Ga6P3As2Sb [Pmm2] by DFT-PBEsol -> lowest zone-center optical phonon frequency (negative if imaginary) 46.83 cm-1
Sn4MgSe2Te3 [R3m] by DFT-r2SCAN -> lowest zone-center optical phonon frequency (negative if imaginary) 30.92 cm-1
GaB2 [P6/mmm], on the lattice of AlB2 by PET-OMat-S (machine-learned potential) -> lowest zone-center optical phonon frequency (negative if imaginary) 172.1 cm-1
KRhSe2 [P-3m1] by DFT-PBEsol -> lowest zone-center optical phonon frequency (negative if imaginary) 96.40 cm-1
BaAg2Zn [R-3m] by MACE-MPA-0 (machine-learned potential) -> lowest zone-center optical phonon frequency (negative if imaginary) 31.74 cm-1
AgZnVO4 [I-4], +0.8% isotropic strain within the (100) plane by DFT-HSE06 -> lowest zone-center optical phonon frequency (negative if imaginary) 59.36 cm-1
Ti2Pt2Au2InAl [P-4m2] by MACE-MPA-0 (machine-learned potential) -> lowest zone-center optical phonon frequency (negative if imaginary) 48.47 cm-1
LuCoPO [P4/nmm], -1.5% isotropic strain within the (001) plane by DFT-r2SCAN -> lowest zone-center optical phonon frequency (negative if imaginary) 69.39 cm-1
NbWGe2Si2 [Cmmm] by DFT-PBEsol -> lowest zone-center optical phonon frequency (negative if imaginary) 147.8 cm-1, dimensionless electron–phonon coupling λ_el-ph 0.222, electron MFP at room temperature 13.40 nm
Mn2OsSn [F-43m], in the unit cell of Mn2FeSn by PET-OMat-S (machine-learned potential) -> lowest zone-center optical phonon frequency (negative if imaginary) 207.1 cm-1
MgRhPtAu [Pmmm] by PET-MAD-S 1.6 (machine-learned potential) -> lowest zone-center optical phonon frequency (negative if imaginary) 97.66 cm-1
La3CuGe3 [Imm2], -3% biaxial strain in (001), no Poisson relaxation by MACE-MPA-0 (machine-learned potential) -> lowest zone-center optical phonon frequency (negative if imaginary) 46.39 cm-1
titanium(IV) oxide (TiO2) [C2/m], in the unit cell of HfO2 by DFT-HSE06 -> lowest zone-center optical phonon frequency (negative if imaginary) -310.6 cm-1
Cd2SSe [Pmn21] by DFT-r2SCAN -> lowest zone-center optical phonon frequency (negative if imaginary) 39.00 cm-1, mean κ_lat (T = 300 K) 8.134 W m-1 K-1, average lattice thermal conductivity of the isotopically pure crystal at room temperature 8.347 W m-1 K-1
Zr6AuAg [Pm-3] by DFT-PBEsol -> lowest zone-center optical phonon frequency (negative if imaginary) 93.22 cm-1, dimensionless electron–phonon coupling λ_el-ph 0.800, electron MFP at room temperature 2.339 nm
HfAuSn [F-43m] by DFT (LDA) -> lowest zone-center optical phonon frequency (negative if imaginary) 131.2 cm-1
Ti3InAl2 [P4/mmm] by PET-OMAD-S (machine-learned potential) -> lowest zone-center optical phonon frequency (negative if imaginary) 95.61 cm-1
Sn2Pb2S2TeSe [Pm], under uniaxial strain of +2.4% in the [100] direction by r2SCAN+rVV10 -> lowest zone-center optical phonon frequency (negative if imaginary) 26.59 cm-1
chalcopyrite cadmium silicon diphosphide, under uniaxial strain of +3.6% in the [110] direction by DFT-r2SCAN -> lowest zone-center optical phonon frequency (negative if imaginary) 68.51 cm-1, mean high-frequency relative permittivity 9.698, directionally averaged long-wavelength refractive index 3.114; vs measured: unstrained CdSiP2 (I-42d): refractive index 3.379 (at 632.8 nm, along c, 300 K)
Cs2TiF4Cl2 [C2/m], -1.6% isotropic strain within the (001) plane by DFT-PBEsol -> lowest zone-center optical phonon frequency (negative if imaginary) 47.55 cm-1, mean high-frequency relative permittivity 2.414, directionally averaged long-wavelength refractive index 1.554
HfPdGeSi [Pmn21], in the unit cell of TiPdGeSi by DFT-r2SCAN -> lowest zone-center optical phonon frequency (negative if imaginary) 88.23 cm-1
BaPtZnIn [R3m] by DFT-PBEsol -> lowest zone-center optical phonon frequency (negative if imaginary) 62.02 cm-1, phonon-limited basal-plane resistivity at room temperature 24.19 μΩ cm, ρ_ph(300 K) along c 89.15 μΩ cm, dimensionless electron–phonon coupling λ_el-ph 0.500, electron MFP at room temperature 8.742 nm
h-boron nitride [P63/mmc], -2.4% isotropic strain within the (0001) plane by rev-vdW-DF2 -> lowest zone-center optical phonon frequency (negative if imaginary) 46.01 cm-1
In2SbS [P4/mmm] by DFT-HSE06 (remark: doubtful: the k-mesh, or the interpolation on it, may be too coarse) -> lowest zone-center optical phonon frequency (negative if imaginary) -84.17 cm-1